First-principles data

| Crystal | Space group | System | Method | Remark | Result |
|---|---|---|---|---|---|
| Mg2La3In | No. 123 | (1 1 0) surface, d_slab = 5.5 Å | MS1 | - | electronic DOS in a window of about ±0.2 eV centered on the Fermi energy 1.189 states/eV per atom |
| BaPt2Zn4 | No. 136 | (1 0 0) surface, d_slab = 3.9 Å | r²SCAN+D3(BJ) | - | electronic DOS in a window of about ±0.2 eV centered on the Fermi energy 0.231 states/eV per atom |
| Sc2GeN | No. 194 | (11-20) surface, d_slab = 8.0 Å | PBEsol | - | electronic DOS in a window of about ±0.2 eV centered on the Fermi energy 0.647 states/eV per atom |
| Ta3Se4 | P63/m | (11-20) surface, 10.0 Å film | BLYP | - | electronic DOS in a window of about ±0.2 eV centered on the Fermi energy 0.549 states/eV per atom |
| ScTiCo2 | P4/mmm | - | r²SCAN | doubtful | electronic DOS in a window of about ±0.2 eV centered on the Fermi energy 0.365 states/eV per atom; ⟨vF⟩ 5.097 10⁵ m/s; spin polarisation near the Fermi level 62.27 %; largest on-site spin moment 1.248 μB |
| Ti3AgS6 | R-3 | (11-20) surface, 5.8 Å film | r²SCAN+D3(BJ)-ATM | - | electronic DOS in a window of about ±0.2 eV centered on the Fermi energy 0.952 states/eV per atom |
| Pd3Bi | No. 51 | (1 0 0) surface, d_slab = 16.4 Å | PBEsol | - | electronic DOS in a window of about ±0.2 eV centered on the Fermi energy 0.495 states/eV per atom |
| CuAl8 | No. 139 | - | HSE06 | - | electronic DOS in a window of about ±0.2 eV centered on the Fermi energy 0.278 states/eV per atom |